Compound & Space group & Case & Functional & Remark & E_b of the most loosely bound H atom [eV] \\
\hline
TbH3 & Pm-3n & element: H & DFT-r2SCAN & in a cell of 16 atoms, may include the filling of a band & 0.70 \\